Q: What does mTASK give for the Te_Se defect in orthorhombic perovskite copper(II) selenite (doped with 12.5% tellurium)?
A: The net μ_spin per cell is 7.978 μ_B and the largest local spin magnetic moment μ_spin is 0.692 μ_B.